Compound & Space group & Case & Theory & Remark & Result & experiment \\
\hline
La₁₇GdCu₆O₃₆ & No. 12 & - & r2SCAN+U & the magnetic order is undecided & magnetic moment 0.12 μ_B/atom & - \\
Sr₁₉In₂Sn₁₉O₄₀ & No. 1 & - & HSE06+D3 & - & formation energy per atom -2.05 eV atom⁻¹ & - \\
Ba₄Pd₂ZrO₈ & No. 71 & - & HSE & - & formation energy per atom -2.39 eV atom⁻¹ & - \\
Ba₃Lu₂O₅Cl₂(001) & No. 139 & - & r²SCAN & - & VBM depth below vacuum 5.43 eV & - \\
Ca₄Ni₃O₁₀ & No. 14 & - & r²SCAN & - & atomic volume 11.1 Å³ per atom & - \\
Ni₁₃Pd₂Al₄Si & No. 83 & neutral Al monovacancy, Al-rich conditions & r²SCAN & - & defect formation energy 3.35 eV & - \\
Mg2SeS3 & P21 & - & HSE & - & theoretical smallest direct band-gap energy E_g,dir 3.38 eV; bandgap calculated with spin–orbit coupling (SOC) 3.11 eV & - \\
KCa₂PdSbO₆ & No. 15 & - & r2SCAN+rVV10 & - & formation energy per atom -2.12 eV atom⁻¹ & - \\
RbMoO₃ & No. 221 & - & r2SCAN+rVV10 & - & compression modulus 208 GPa & - \\
Fe3Co8Ni12B6 & Fm-3m & - & r²SCAN & - & formation energy per atom -0.17 eV atom⁻¹ & - \\
Sn(SO4)F2 & P21/c & - & HSE & - & theoretical smallest direct band-gap energy E_g,dir 5.97 eV & - \\
Ge₁₂Si₅ & No. 227 & start: r²SCAN & G0W0@r2SCAN & - & smallest vertical quasi-particle gap at the G₀W₀ level with an r²SCAN reference 1.55 eV; ΔE_g (direct minus fundamental, G0W0 from r²SCAN) 0.00 eV & - \\
Cs₂PdAuI₅(102) & No. 123 & - & r²SCAN & - & surface energy σ 0.05 J m⁻² & - \\
SrMgSbBr & No. 166 & - & HSE & - & theoretical smallest direct band-gap energy E_g,dir 2.51 eV & - \\
MgBeI₄ & No. 23 & - & r2SCAN+rVV10 & - & theoretical E_g 4.54 eV & - \\
Eu₃FeO₆ & No. 36 & - & r2SCAN+U & - & D_calc 7.14 g/cm^3; energy relative to competing phases 2 meV/atom & - \\
BiAlO₃ & No. 14 & - & HSE & - & theoretical smallest direct band-gap energy E_g,dir 4.07 eV & - \\
vaterite LuBO3 & C2/c & - & r²SCAN & - & D_calc 7.44 g/cm^3; energy relative to competing phases -42 meV/atom; E_coh per atom 7.14 eV atom⁻¹ & LuBO3 (phase not stated): density = 6.9 g/cm³ \\
SrCuZnGaS₄ & No. 144 & P atom occupying a S lattice site & the study of a defect (r2SCAN, against HSE06's band edges) & - & ΔH_f of the defect at E_F = E_VBM + E_g/2 in its most favorable growth limit 1.23 eV & - \\
Y₁₀Pt₅Bi & No. 125 & - & BEEF-vdW & - & theoretical E_g 0.00 eV & - \\
PbCd₂S₃ & No. 164 & - & r2SCAN+rVV10 & - & G 33 GPa; Young's modulus E 86 GPa & - \\
Mg₈PtMo₁₅O₅₆ & No. 1 & - & HSE & the magnetic order is undecided & magnetic moment 0.00 μ_B/atom & - \\
Mg₁₅BAsS₁₅ & No. 160 & - & r2SCANh & - & atomic volume 22.0 Å³ per atom & - \\
Mg4PoSe3 & R3m & - & G0W0 with spin-orbit coupling & - & theoretical E_g 1.56 eV & - \\